## diamond-cubic germanium in Fd-3m, substitutional Pd, charge-neutral
DFT-r2SCAN results
remark: rough, as its electronic state depends on the k-points; rough, as an atom is too loosely held to be harmonic; rough, as its distortion may be an artifact of one k-point
Pd self-force constant along the softest principal axis: 9.2 eV/Å²
Pd self-force constant in the principal direction of intermediate stiffness: 9.6 eV/Å²
on-site spring constant k_max of palladium in the direction of greatest stiffness: 14.2 eV/Å²

## 4H-SiC in P63mc, Pd on Si's site, 4H polytype, hexagonal (h) Si site, charge -1, 3 unpaired electrons
DFT-HSE06 results
remark: its small supercell probably lowers the symmetry; from a small supercell, whose images affect the defect strongly
Pd self-force constant along the softest principal axis: 14.0 eV/Å²
Pd self-force constant in the principal direction of intermediate stiffness: 14.1 eV/Å²
on-site spring constant k_max of palladium in the direction of greatest stiffness: 14.2 eV/Å²